Task: estimate the DD-RSH-CAM result for F_Se in Ge4SeS3 (space group P-1, no. 2) (an ordered alloy).
Answer: r_min(F–Ge), charge state q = +1 2.04 Å, F off-site displacement, q = +1 0.73 Å, r_min(F–Ge), charge state q = -1 1.81 Å and F off-site displacement, q = -1 1.02 Å